At the PBE+D3(BJ) level, ordered SnS1.5Se0.5 [No. 31] shows a formation energy of -0.48 eV/atom.
At the PET-MAD-S 1.6 (machine-learned potential) level, As3 Ga6 N1 P2 [No. 8] shows a formation energy of -0.35 eV/atom.
At the PET-MAD-S 1.6 (machine-learned potential) level, a 2D sheet of ordered Sb2Se1.5Te1.5 [No. 6] (1-layer-thick film) (remark: doubtful: it includes the strain energy of another functional's geometry) shows a formation energy of -0.16 eV/atom.
According to PBEsol, Hf1 O8 Si2 Zr1 [No. 3] has a formation energy of -3.03 eV/atom.
According to MACE-MPA-0 (machine-learned potential), Au1 Cu1 Sn2 [No. 164] has a formation energy of -0.12 eV/atom.
At the vdW-DF2 level, Lu1 O8 Ta2 Y1 [No. 3] (remark: doubtful: it includes the strain energy of another functional's geometry) shows a formation energy of -3.62 eV/atom.
At the MACE-MPA-0+D3(BJ) (machine-learned potential) level, Mg6 O12 Se1 Te1 [No. 148] shows a formation energy of -2.28 eV/atom.
At the r²SCAN level, C2 Mo1 Ta1 [No. 187] shows a formation energy of -0.26 eV/atom.
At the PBE+D3(BJ) level, Cl6 Sc1 Y1 [No. 146] shows a formation energy of -2.36 eV/atom.
According to PBE, Ge1 Hf1 N8 Sn4 [No. 6] (remark: doubtful) has a formation energy of 0.04 eV/atom.
At the MACE-MPA-0 (machine-learned potential) level, Th2S3-type Ti2O3 [Pnma] shows a formation energy of -2.95 eV/atom. When Ti2O3 (R-3c) is measured, the formation enthalpy is -1535.5 kJ/mol (298 K).
At the r²SCAN level, WTiO4 [I-4m2] (remark: doubtful: it includes the strain energy of another functional's geometry) shows a formation energy of -2.56 eV/atom.
According to LDA, O6 Pb1 Sn1 Ti1 Zr1 [No. 25] (remark: doubtful: it includes the strain energy of another functional's geometry) has a formation energy of -2.69 eV/atom.
According to PET-OMat-S (machine-learned potential), Al8 Nb3 [No. 12] has a formation energy of -0.36 eV/atom.
According to SCAN, Al6 Ga4 In1 N12 Sc1 [No. 1] (remark: doubtful: it includes the strain energy of another functional's geometry) has a formation energy of -1.13 eV/atom.
According to PBE, GaP3O9 [Cc] has a formation energy of -2.09 eV/atom.
According to LDA, Hf1 O6 Sr2 Ti1 [No. 87] (remark: doubtful: it includes the strain energy of another functional's geometry) has a formation energy of -3.66 eV/atom.
According to r²SCAN, NiRu3Si8 [Pm-3m] has a formation energy of -0.31 eV/atom.
According to vdW-DF-C09, chalcopyrite AgGaSe2 [I-42d] has a formation energy of -0.39 eV/atom. Experiment gives it a formation enthalpy of -239.4 kJ/mol (298 K, EMF).
At the PBEsol level, CoCuAl3 [P3m1] shows a formation energy of -0.40 eV/atom.
At the PBE+D4 level, ordered AlP0.5As0.5 [No. 156] (remark: doubtful: it includes the strain energy of another functional's geometry) shows a formation energy of -0.49 eV/atom.
According to PET-MAD-S 1.6 (machine-learned potential), Mg3Zn2CdS3Se3 [Cm] has a formation energy of -1.20 eV/atom.
According to MACE-MPA-0+D3(BJ) (machine-learned potential), Nb1 Se10 Ta1 V2 [No. 8] has a formation energy of -0.36 eV/atom.
According to PET-MAD-S 1.6 (machine-learned potential), Al1 As2 In4 N4 Sc1 [No. 156] has a formation energy of -0.34 eV/atom.
According to r2SCAN+rVV10, WMo3Te5Se3 [Pm] has a formation energy of -0.41 eV/atom.
At the r²SCAN level, C1 Hf1 N2 Ti2 [No. 71] shows a formation energy of -1.70 eV/atom.
According to PET-OMAD-S+D3(BJ) (machine-learned potential), a 2D sheet of Ga1 In1 S1 Se1 [No. 160] (1-layer-thick film) has a formation energy of -0.45 eV/atom.
According to PBEsol, α-quartz GeO2 has a formation energy of -1.63 eV/atom. Measurements on it find a formation enthalpy of -537.6 kJ/mol (hexagonal).
According to PBE+D3(BJ), a 2D sheet of ordered W0.5Mo0.5S2 [No. 8] (1-layer-thick film) has a formation energy of -0.90 eV/atom.
According to r²SCAN, C4 Cr1 Nb5 Ti1 W1 [No. 6] (remark: doubtful: it includes the strain energy of another functional's geometry) has a formation energy of -0.48 eV/atom.
According to PBE+D3(BJ), a 2D sheet of Cd1 Cl2 [No. 166] (1-layer-thick film) has a formation energy of -1.16 eV/atom.
According to MACE-MPA-0 (machine-learned potential), Al2 Ge1 Lu2 Si1 [No. 44] has a formation energy of -0.49 eV/atom.